Computed values

When As2Te2Se (R-3m) (carriers: electrons, per-atom: 0.02) is calculated with r2SCAN meta-GGA, the superconducting critical temperature Tc with 0.02 added electrons per atom in r2SCAN is 2.7 K, the superconducting Tc from an anisotropic r2SCAN calculation with 0.02 extra electrons/atom is 2.5 K, the r2SCAN electron-phonon coupling constant λ at a doping of 0.02 electrons per atom is 0.65 and the logarithmic average phonon frequency ω_log at a doping of 0.02 electrons per atom in r2SCAN is 8.8 meV.

When DyBiO3 (R3c) (carriers: electrons, per-atom: 0.02) is calculated with r2SCAN meta-GGA, the superconducting critical temperature Tc with 0.02 added electrons per atom in r2SCAN is 2.5 K, the superconducting Tc from an anisotropic r2SCAN calculation with 0.02 extra electrons/atom is 2.3 K, the r2SCAN electron-phonon coupling constant λ at a doping of 0.02 electrons per atom is 0.57 and the logarithmic average phonon frequency ω_log at a doping of 0.02 electrons per atom in r2SCAN is 14.0 meV.